Calculated properties

r2SCAN+rVV10 gives a Nb adatom on Rh(100) (remark: the adatom is metastable, as it's lower once it enters or rearranges the surface; the program warned about an electronic state) an adatom–surface-atom exchange energy of -0.395 eV.
r2SCAN+rVV10 predicts that a single Co adatom on two layers of pseudomorphic Pd on Mo(110) (remark: probably depends on the cell's size; the added element's arrangement is assumed) has an adatom–surface-atom exchange energy of 0.222 eV.
r2SCAN+rVV10 predicts that a single Al adatom on Nb(100) has an adatom–surface-atom exchange energy of 0.511 eV.
DFT (PBEsol) predicts that a single Pt adatom on Ir(110) has an adatom–surface-atom exchange energy of 0.459 eV.
r2SCAN+rVV10 predicts that a single W adatom on the Al(111) surface alloy with 25 at.% Pb in the outermost layer (remark: the adatom is metastable, as it's lower once it enters or rearranges the surface; the added element's arrangement is assumed) has an adatom–surface-atom exchange energy of -2.368 eV.
r2SCAN+rVV10 gives a Hf adatom on W(100) (remark: the slab's magnetism may be an artefact) an adatom–surface-atom exchange energy of -0.512 eV.
DFT (PBEsol) gives a single Mn adatom on Ti(0001) under 3% of biaxial tension (remark: functionals disagree on its spin) an adatom–surface-atom exchange energy of -0.856 eV.
r2SCAN+rVV10 predicts that a single Al adatom on Cu(100) under 3% of biaxial tension has an adatom–surface-atom exchange energy of -0.246 eV.